First-principles data

## zirconium ruthenium nitride (Zr2RuN3) [P-3m1]
PBEsol results
D(E) averaged from about 0.2 eV below to about 0.2 eV above E_F: 0.325 states/eV per atom
Voigt–Reuss–Hill shear modulus: 169.4 GPa
Young's modulus (Voigt–Reuss–Hill average): 426.5 GPa
elastic stiffness c11: 543.4 GPa
elastic stiffness c12: 191.2 GPa
elastic stiffness c13: 187.8 GPa

## ZrV2Mo3 [Cmmm]
PBEsol results
incompressibility: 202 GPa

## yttrium zirconium boride (YZrB4) [P6/mmm]
PBEsol results
ρ_0λ within the basal plane: 11.70 10⁻¹⁶ Ω m²
c-axis resistivity–mean free path product: 15.15 10⁻¹⁶ Ω m²
Hill-averaged Poisson ratio: 0.133
aggregate compressional wave velocity V_P: 9.170 km s⁻¹
speed of sound (shear waves, polycrystal): 5.966 km s⁻¹
θ_D from elastic constants: 878.9 K

## Ba2LaO3F [P4/nmm]
HSE06 results
lowest q = 0 optical phonon frequency ν_opt (minus sign if imaginary): -101.8 1/cm

## TaAlPt3 [Cmcm], on the lattice of TaAlRu3
OFR2 results
calculated energy band gap: 0.00 eV

## intermetallic MnCo [Pmma], +1% biaxial strain in the (001) plane
r²SCAN results
lowest q = 0 optical phonon frequency ν_opt (minus sign if imaginary): 153.8 1/cm

## Lu2PbI2 [R-3m]
HSE06+D3(BJ) results
calculated energy band gap: 0.31 eV

## BeO [I4/m]
r²SCAN results
a: 6.786 Å
c-axis lattice parameter: 2.763 Å
density ρ: 2.611 g cm⁻³
average nearest-neighbor distance: 1.582 Å
lab value: BeO (P63mc): density = 3000 kg/m³ (300 K)

## intermetallic ScPt2Ga [I-4m2]
MACE-MPA-0 (machine-learned potential) results
remark: without LO-TO splitting
ω_max(Γ): 237 1/cm

## ordered Mo0.25W0.75O3 [P1]
PBEsol results
atomic volume: 13.6 Å³/atom

## α-nitrogen (N)
MACE-MPA-0+D3(BJ) (machine-learned potential) results
remark: doubtful: the result may have an error that comes from the set-up or the analysis
lowest q = 0 optical phonon frequency ν_opt (minus sign if imaginary): 33.07 1/cm

## molybdenum titanium telluride (Mo2TiTe6) [C2/m], on the lattice of Zr2TiTe6
BEEF-vdW results
calculated energy band gap: 0.00 eV